| crystal | symmetry | case | functional | remark | result |
|---|---|---|---|---|---|
| In-Ga-Zn oxide (amorphous, 2:3:1 metal atomic ratio) | - | Ga atom (with a share of the trapped electrons; neighbours O at 1.86, 1.88 and 1.94 Å; nearest metal In at 3.07 Å; 1.67 Å from the defect) at an O vacancy (charge 0; the missing O was bonded to 2 In and 2 Ga; nearest metals Ga at 1.7 Å, In at 1.9 Å, Ga at 2.6 Å, In at 2.7 Å and Ga at 3.6 Å) | r2SCAN ΔSCF | not checked against measurements; a learned potential made the glass | Ga 2p chemical shift in binding energy, referenced to the average of all Ga sites in the defect-free film -1.04 eV |
| Al2SiO5 on GaN(0001) | - | Ga atom (bonded to 3 N at 1.91 to 1.94 Å and 1 Cl at 2.19 Å; bonded to the added Cl; 1.1 Å into the GaN from the interface at the Ga face (0001) of GaN) at a Ga dangling bond (backed by three N) with added Cl (charge 0; 0.1 Å into the GaN from the interface at the Ga face (0001) of GaN) in a stack | r2SCAN ΔSCF on HSE06 geometries | atoms' shifts narrowly missed their lab check; one small model of the interface; includes a wider rearrangement of the stack | Ga 2p core-level shift relative to the same atom in the defect-free structure 0.72 eV |
| non-crystalline In-Ga oxide of metal composition In:Ga = 2:1 | - | Ga atom (with a share of the trapped electrons; neighbours O at 1.88, 1.92 and 1.96 Å; nearest metal In at 2.77 Å; 1.6 Å from the defect) at an O vacancy (charge 0; the missing O was bonded to 2 In and 1 Ga; nearest metals Ga at 1.6 Å, In at 2.0 Å, In at 2.6 Å, In at 3.1 Å and In at 3.4 Å) | LAK ΔSCF on r2SCAN geometries | not checked against measurements; a learned potential made the glass | Ga 2p chemical shift in binding energy, referenced to the average of all Ga sites in the defect-free film -0.56 eV |
| In-Ga-Zn oxide (amorphous, 1:3:6 metal atomic ratio) | - | Ga atom (neighbours O at 1.87, 1.87, 1.94, 2.01 and 2.01 Å; nearest metal Zn at 2.87 Å), defect-free, quenched sample 7 | LAK ΔSCF on r2SCAN geometries | not checked against measurements; a learned potential made the glass | Ga 2p chemical shift in binding energy, referenced to the average of all Ga sites in the defect-free film -0.20 eV |
| SiO2 on GaN(1-100) | - | Ga atom (bonded to 2 O at 1.78 to 2.12 Å and 2 N at 1.93 to 1.94 Å; 2.1 Å from the defect's centre; 0.6 Å into the GaN from the interface) at an N vacancy (charge +1; 0.6 Å into the GaN from the interface) in a stack | HSE06 ΔSCF | atoms' shifts narrowly missed their lab check; one small model of the interface; atoms move off their sites | Ga 2p BE shift (reference: mean line position inside defect-free GaN) 1.24 eV |
| In-Ga-Zn oxide (amorphous, 1:4:1 metal atomic ratio) | - | Ga atom (with a share of the trapped electrons; neighbours O at 1.91, 1.93 and 1.94 Å; nearest metal Ga at 2.52 Å; 1.52 Å from the defect) at an O vacancy (charge 0; the missing O was bonded to 2 Ga and 1 Zn; nearest metals Ga at 1.5 Å, Ga at 1.6 Å, Zn at 2.7 Å, Ga at 3.0 Å and Ga at 3.5 Å) | LAK ΔSCF on r2SCAN geometries | not checked against measurements; a learned potential made the glass | Ga 2p chemical shift in binding energy, referenced to the average of all Ga sites in the defect-free film -0.05 eV |
| Si3N4/Al0.25Ga0.75N structure with polar interfaces | - | Ga atom (bonded to 3 N at 1.87 to 2.10 Å and 1 Si at 2.47 Å; 1.8 Å from the defect's centre; 1.1 Å into the Al0.25Ga0.75N from the interface at the N face (000-1) of Al0.25Ga0.75N) at an N vacancy (charge -1; 0.8 Å into the Al0.25Ga0.75N from the interface at the N face (000-1) of Al0.25Ga0.75N) in a stack | HSE06 ΔSCF | atoms' shifts narrowly missed their lab check; one small model of the interface | Ga 2p core-level shift relative to the same atom in the defect-free structure -0.85 eV |
| wurtzite GaN | - | interstitial Ni, charge 0, atom: Ga with 3 N at 1.87 to 2.27 Å and 1 Ni at 2.08 Å, 2.1 Å from the defect | PBEsol ΔSCF on r2SCAN geometries | such values missed their lab check, which had only other elements | ΔBE(Ga 2p) vs. defect-free bulk 0.07 eV |
| non-crystalline Ga-Zn oxide of metal composition Ga:Zn = 5:1 | - | Ga atom (with a share of the trapped electrons; neighbours O at 1.88, 1.95 and 1.97 Å; nearest metal Ga at 2.41 Å; 2.88 Å from the defect) at interstitial H (charge -1; as a hydroxyl; nearest metals Ga at 2.5 Å, Zn at 2.5 Å, Ga at 2.6 Å, Ga at 2.7 Å and Ga at 2.9 Å) | r2SCAN ΔSCF | not checked against measurements; a learned potential made the glass; metals trap two of the electrons; without the cell's charged background, about 0.2 eV higher per unit of positive charge | Ga 2p chemical shift in binding energy, referenced to the average of all Ga sites in the defect-free film -0.40 eV |
| rock-salt MgO | - | B on the Mg site paired with Ga on the Mg site, charge 0, atom: Ga with 4 O at 1.87 to 2.42 Å and 1 B at 1.91 Å, part of the defect | HSE06 ΔSCF on r2SCAN geometries | such values missed their lab check, which had only other elements | Ga 2p BE shift referenced to the gallium-on-magnesium defect with charge +1 -0.99 eV |
| beta-Ga2O3 | C2/m | In on Ga's site next to a vacancy of Ga, charge -3, on the Ga site with 4 O at 1.84 to 1.87 Å, the Ga site with 4 O at 1.84 to 1.87 Å, the Ga site with 4 O at 1.84 to 1.87 Å and the Ga site with 6 O at 1.94 to 2.08 Å, atom: Ga with 6 O at 1.89 to 2.17 Å, part of the defect | PBEsol ΔSCF on r2SCAN geometries | such values missed their lab check, which had only other elements | Ga 2p core-level binding energy shift relative to the average over Ga sites in the perfect crystal -1.41 eV |
| Al2O3 on In3GaZn2O8 (both amorphous) | - | Ga atom (bonded to 4 O at 1.81 to 1.86 Å; 3.4 Å from the defect's centre; 0.2 Å into the amorphous In3GaZn2O8 from the interface) at an O vacancy with added NH (charge +6; 0.6 Å into the amorphous In3GaZn2O8 from the interface) in a stack | PBEsol ΔSCF on HSE06 geometries | atoms' shifts narrowly missed their lab check; one small model of the interface; includes a wider rearrangement of the stack; an unsure alignment; atoms move off their sites; the passivant doesn't stay bonded at the defect | Ga 2p binding energy shift relative to the average inside the defect-free amorphous In3GaZn2O8 0.60 eV; initial-state (IS) core-level shift ΔE_IS of Ga 2p, with the mean binding energy inside the defect-free amorphous In3GaZn2O8 taken as zero 0.43 eV; core-hole screening part of the gallium 2p XPS peak shift from the mean position inside the defect-free amorphous In3GaZn2O8 layer 0.17 eV |